{"compound": "GaHf2", "space_group": "I4/mcm", "method": "DFT (PBEsol)", "formation energy [eV per atom]": -0.44}
{"compound": "C2SiW", "space_group": "P3m1", "method": "rev-vdW-DF2", "formation energy [eV per atom]": 0.22}
{"compound": "MoN4Zr3", "space_group": "P-6m2", "method": "DFT-LDA", "formation energy [eV per atom]": -1.69}
{"compound": "Ge2Na", "space_group": "P-3m1", "method": "PET-OMAD-S (machine-learned potential)", "formation energy [eV per atom]": -0.06}
{"compound": "TiVGe2", "space_group": "P4/mmm", "method": "DFT-LDA", "formation energy [eV per atom]": -0.24}
{"compound": "InAlO3", "space_group": "R3m", "method": "DFT (PBE)", "formation energy [eV per atom]": -2.26}
{"compound": "CHfNZr", "space_group": "P3m1", "method": "DFT (PBEsol)", "formation energy [eV per atom]": -1.30}
{"compound": "GeHfNi", "space_group": "F-43m", "method": "DFT (PBEsol)", "formation energy [eV per atom]": -0.81}
{"compound": "RbTe2Y", "space_group": "R-3m", "method": "DFT (PBEsol)", "formation energy [eV per atom]": -1.39}
{"compound": "ClRbSe3", "space_group": "R3m", "method": "SevenNet-l3i5 (machine-learned potential)", "remark": "doubtful: it relaxed to a cell whose proportions differ from the given one's by over 8%", "formation energy [eV per atom]": -0.58}
{"compound": "NbTaW2", "space_group": "Cmm2", "method": "rev-vdW-DF2", "formation energy [eV per atom]": -0.04}
{"compound": "AgAuI2", "space_group": "I4/mcm", "method": "DFT-LDA", "remark": "doubtful: it includes the strain energy of another functional's geometry", "formation energy [eV per atom]": 0.05}
{"compound": "SbB3N4", "space_group": "P-43m", "method": "DFT (PBEsol)", "formation energy [eV per atom]": 0.23}
{"compound": "N4Ti3Y", "space_group": "Pm-3m", "method": "PET-OMAD-S (machine-learned potential)", "formation energy [eV per atom]": -1.74}
{"compound": "A15 Nb3Ga", "space_group": "Pm-3n", "method": "DFT (r2SCAN)", "formation energy [eV per atom]": -0.24}
{"compound": "MgSe2Zn", "space_group": "R-3m", "method": "DFT (PBE)", "remark": "doubtful: it includes the strain energy of another functional's geometry", "formation energy [eV per atom]": -0.79}
{"compound": "Hf2N3Ti", "space_group": "P-3m1", "method": "DFT (r2SCAN)", "formation energy [eV per atom]": -1.89}
{"compound": "KPZn", "space_group": "P63/mmc", "method": "DFT (PBEsol)", "formation energy [eV per atom]": -0.45}
{"compound": "TiNiSi", "space_group": "F-43m", "method": "DFT-LDA", "formation energy [eV per atom]": -0.84}
{"compound": "L12 lanthanum tristannide", "measured": "formation enthalpy = -253 kJ/mol (AuCu3 type, 298 K, calorimetry)", "method": "DFT (PBE)", "formation energy [eV per atom]": -0.57}
{"compound": "NiRuTiW", "space_group": "F-43m", "method": "DFT (PBE)", "formation energy [eV per atom]": -0.10}
{"compound": "TiTaCN", "space_group": "P4/mmm", "method": "DFT (r2SCAN)", "formation energy [eV per atom]": -1.22}
{"compound": "Ag4CdMg3", "space_group": "Im-3m", "method": "DFT (PBE)", "formation energy [eV per atom]": -0.21}
{"compound": "epsilon-titanium hydride", "measured": "formation enthalpy = -144.3 kJ/mol (298.15 K)", "method": "rev-vdW-DF2", "formation energy [eV per atom]": -0.53}